Calculated properties

MN15-L gives MgInAl (I4mm) a density of electronic states g(E) within roughly 0.4 eV on either side of the Fermi level of 0.441 states/eV per atom.